Computed values

Q: What does RPBE give for boron at the silicon position in SnSiO4 [Pc] (1 in 4)?
A: The M_tot per cell is 1 μB and the highest spin moment of any atom is 0.532 μB.

Q: What does DFT-PBE give for neutral interstitial hydrogen in Sn3TiO8 [Cmmm] (24-atom cell) (remark: doubtful)?
A: The M_tot per cell is 0.001 μB and the highest spin moment of any atom is 0.000 μB.

Q: What does PBEsol+D3(BJ) give for antimony at the carbon position (site 2 of 2) in GeC3O8 [C2] (1 in 6)?
A: The M_tot per cell is 1 μB and the highest spin moment of any atom is 0.169 μB.

Task: estimate the rVV10 result for a neutral Te vacancy (site 2 of 3) in Mo2SeTe3 [P3m1] (24-atom cell) (remark: doubtful).
Answer: M_tot per cell 0.125 μB and highest spin moment of any atom 0.039 μB

Task: estimate the DFT-PBE result for a neutral magnesium monovacancy (site 2 of 2) in ZnMg3O4 [Cmmm] (32-atom cell).
Answer: M_tot per cell 1.998 μB and highest spin moment of any atom 0.214 μB

Task: estimate the PBEsol+D3 result for boron at the silicon position (site 4 of 4) in silicon dioxide [P1] (1 in 8).
Answer: M_tot per cell 1 μB and highest spin moment of any atom 0.277 μB

Q: What does DFT-r2SCAN give for manganese at the scandium position (site 1 of 2) in AlInSc2N4 [P2/m] (under -0.5% of biaxial strain in the (001) plane (on the ordered crystal's own axes), 1 in 8)?
A: The M_tot per cell is 2 μB and the highest spin moment of any atom is 2.039 μB.

Q: What does RPBE give for a neutral manganese monovacancy in ilmenite-type NiMnO3 (40-atom cell)?
A: The M_tot per cell is 7 μB and the highest spin moment of any atom is 2.547 μB.

Task: estimate the vdW-DF-cx result for a neutral scandium monovacancy in Sc2Ge2Te5 [P-3m1] (36-atom cell) (remark: doubtful: the moment doesn't fit the electron count, so bands are partly filled on this k-mesh).
Answer: M_tot per cell 0.777 μB and highest spin moment of any atom 0.166 μB

Task: estimate the DFT-PBEsol result for a neutral magnesium monovacancy (site 2 of 3) in ZnMgO2 [P3m1] (36-atom cell) (remark: doubtful: the moment doesn't fit the electron count, so bands are partly filled on this k-mesh).
Answer: M_tot per cell 1.746 μB and highest spin moment of any atom 0.294 μB

Q: What does DFT-PBEsol give for nitrogen at the oxygen position (next to 1 Hf and 2 Zr) in TiZr2HfO8 [Cmmm] (1 in 16)?
A: The M_tot per cell is 0.999 μB and the highest spin moment of any atom is 0.443 μB.

Q: What does DFT-r2SCAN give for P substituting for Se (next to 3 Cd and 1 Zn) in CdZnSe2 [P3m1] (1 in 18) (remark: doubtful: the moment doesn't fit the electron count, so bands are partly filled on this k-mesh)?
A: The M_tot per cell is 0.505 μB and the highest spin moment of any atom is 0.107 μB.

Task: estimate the DFT-PBE result for phosphorus at the selenium position (site 2 of 3) in ZrHf2Se6 [P-3m1] (16.7% P) (remark: doubtful).
Answer: M_tot per cell 0.000 μB and highest spin moment of any atom 0.000 μB

Task: estimate the DFT (LDA) result for N substituting for S in In2SeS [P63mc] (1 in 8).
Answer: M_tot per cell 0.969 μB and highest spin moment of any atom 0.430 μB

Task: estimate the AM05 result for a neutral phosphorus-on-iodine antisite defect in CdMgPI [P3m1] (under -1% of biaxial strain in the (0001) plane (on the ordered crystal's own axes), 36-atom cell) (remark: doubtful).
Answer: M_tot per cell 0.186 μB and highest spin moment of any atom 0.010 μB

Task: estimate the DFT-PBE result for a neutral carbon monovacancy (site 1 of 6) in PbSi5C6 [P3m1] (36-atom cell) (remark: doubtful: the moment doesn't fit the electron count, so bands are partly filled on this k-mesh).
Answer: M_tot per cell 0.560 μB and highest spin moment of any atom 0.072 μB

Task: estimate the DFT (LDA) result for a neutral lanthanum monovacancy in Ti2LaKO6 [P4/mmm] (40-atom cell) (remark: doubtful: the moment doesn't fit the electron count, so bands are partly filled on this k-mesh).
Answer: M_tot per cell 1.37 μB and highest spin moment of any atom 0.085 μB

Q: What does DFT-PBEsol give for germanium at the nitrogen position (site 1 of 2) in beta-silicon nitride (1 in 16) (remark: doubtful)?
A: The M_tot per cell is 0.500 μB and the highest spin moment of any atom is 0.156 μB.

Q: What does SCAN give for a neutral indium monovacancy (site 1 of 2) in In2Mg3SiO8 [P1] (28-atom cell)?
A: The M_tot per cell is 3 μB and the highest spin moment of any atom is 0.629 μB.

Q: What does PBE0 give for titanium at the aluminum position (site 1 of 2) in Al2GaInSe6 [P1] (16.7% Ti)?
A: The M_tot per cell is 1 μB and the highest spin moment of any atom is 0.874 μB.

Q: What does PBE+U give for F substituting for O in NaCuO2 [C2/m] (16.7% F)?
A: The M_tot per cell is 1 μB and the highest spin moment of any atom is 0.533 μB.

Task: estimate the r2SCAN+rVV10 result for a neutral boron monovacancy in r-boron nitride (50-atom cell).
Answer: M_tot per cell 3 μB and highest spin moment of any atom 0.437 μB

Q: What does DFT-PBE give for niobium at the hafnium position in HfZr2SiO8 [Cmmm] (1 in 4)?
A: The M_tot per cell is 1 μB.

Task: estimate the MS2 result for iron at the gallium position (site 1 of 3) in AlGa5N6 [R3] (20% Fe).
Answer: M_tot per cell 5 μB and highest spin moment of any atom 3.891 μB